Calculated properties

YTiPt6 (space group P4/mmm, tetragonal) by r²SCAN -> volume 16 Å³/atom
CuInAl4S8 (space group R3m) by r²SCAN -> volume 18 Å³/atom
Rb2Cd2PoO6 (space group C2/m, monoclinic) by r²SCAN -> volume 17 Å³/atom
FeNbTe5 (space group Cmcm, orthorhombic) by r2SCAN+rVV10 -> volume 27 Å³/atom